r2SCAN+rVV10//rev-vdW-DF2 gives the loss of one H atom from adsorbed CH3CHOH to the Mo(110) surface, leaving CH3CHO* and H* (remark: the same calculation in rev-vdW-DF2 missed its lab check) a reaction barrier measured from the adsorbed reactant of 0.59 eV. optB88-vdW//rev-vdW-DF2 gives the loss of one H atom from adsorbed CH2C(C)C(CH3)CO to the Ru(10-15) surface, leaving CHC(C)C(CH3)CO* and H* (remark: the same calculation in rev-vdW-DF2 missed its lab check; the barrier may be far too high, as the path may not begin at the reactant's lowest pose) a reaction barrier measured from the adsorbed reactant of 0.88 eV.